Calculated properties

Zn5In2Te8 (I-4m2, No. 119) / PET-OMAD-S+D3(BJ) (machine-learned potential) / bulk modulus B 42 GPa
La4Ti2N4Te3S (Amm2, No. 38) / r2SCAN / heat of formation -1.86 eV atom⁻¹
W2Mo, (101) surface slab, thickness ≈ 12 Å, indexed as {310} in the underlying cubic cell, V substituted for the outermost W / HSE06 / electronic DOS in a window of about ±0.2 eV centered on the Fermi energy 0.508 states/eV per atom
CuPd6AuSn4 (P-3m1, No. 164) / r2SCAN / electronic DOS in a window of about ±0.4 eV centered on the Fermi energy 0.323 states/eV per atom
Ti3Cu3O (Fd-3m), F substituting for O, 1 in 4 / r2SCAN / substitution energy 2.28 eV
Ca5MnP4 (Cm, No. 8) / HSE06 (remark: not the ground state) / magnetic moment per atom 0.50 μB/atom
Ir2NiCu2Al3 (Cmm2, No. 35), Pt_Ni, site fraction 1/4 / SevenNet-0 (machine-learned potential) / substitution energy -0.59 eV
Sc3SiC (Pm-3m, No. 221), neutral V_Sc, calculated in a cell of 40 atoms / HSE06 / electronic DOS in a window of about ±0.4 eV centered on the Fermi energy 0.300 states/eV per atom
NbGe (P2_13, No. 198), (001) surface, 12.7 Å thick film / HSE06 / E_vac − EF 4.11 eV
BaSrCuGe, (11-20) surface slab, ~9 Å thick, indexed on the ordered crystal's axes, outermost Ba replaced by Li / HSE06 (remark: doubtful) / E_vac − EF 3.14 eV
Pt5Cu2Ga (Pbam, No. 55), (100) surface, 10.7 Å thick film / r2SCAN / average distance from each atom to its closest neighbor 2.565 angstrom / z_max − z_min of the slab's atomic positions 9.860 angstrom / separation of the closest pair of atoms 2.468 angstrom
Y2Pt6Al, (001) film, about 12 Å thick (on the ordered crystal's own axes), with Pd for the outermost Pt / r2SCAN / electronic DOS in a window of about ±0.2 eV centered on the Fermi energy 0.375 states/eV per atom